Computed values

According to r²SCAN, Zr2PtGa2 in C2/m has an ε2 at 0.5 eV excluding the intraband (Drude) term of 62, an ε2 at 0.75 eV excluding the intraband (Drude) term of 46, an ε2 at 1 eV excluding the intraband (Drude) term of 33, an ε2 at 1.25 eV excluding the intraband (Drude) term of 26, an ε2 at 1.5 eV excluding the intraband (Drude) term of 22 and an ε2 at 2 eV excluding the intraband (Drude) term of 18.

At the r²SCAN level, Ni4GaGe in Pmc21 shows a shortest Ni–Ge bond length of 2.34 angstrom and a shortest Ni–Ga bond length of 2.39 angstrom.